Calculated properties

| compound | system | method | DOS within ~0.4 eV of EF [states/eV per atom] |
|---|---|---|---|
| Sn3NbS8 | two-dimensional crystal | r²SCAN+rVV10 | 0.199 |